{"compound": "HfVN2", "space_group": "P4/mmm", "system": "FM", "method": "HSE06", "total magnetic moment per atom [μ_B/atom]": 0.5}
{"compound": "Ti2CrN3", "space_group": "C2/m", "method": "r2SCAN", "total magnetic moment per atom [μ_B/atom]": 0.2}
{"compound": "iron", "space_group": "Im-3m", "system": "(001) biaxial strain, ε∥ = +1.6%, ε⊥ = 0", "method": "WC", "total magnetic moment per atom [μ_B/atom]": 2.1, "measured": "unstrained Fe (bcc, Im-3m): saturation moment per atom = 2.2 μB"}
{"compound": "VMoSe4", "space_group": "P-6m2", "method": "PBE", "total magnetic moment per atom [μ_B/atom]": 0.1}